First-principles data

Calculations on Cl substituting for Co at the coincidence interface of B20 CoSi(001) with bcc Ta(110) (one solute atom per 1.15 nm², matched at 6:15 surface cells, rotated by 1°, Ta strained by 2.7% and -3.2%) with r2SCAN meta-GGA (remark: not checked against measurements; an idealized interface, with no sites tried inside the Ta; r2SCAN probably overstates its magnetism; the host has moments that may be an artifact; the interface was relaxed in a higher electronic state; the solute relaxes over 1 Å off that site) yield an energy of the solute at its most stable segregation site minus that on a substitutional site in bulk CoSi of -4.24 eV.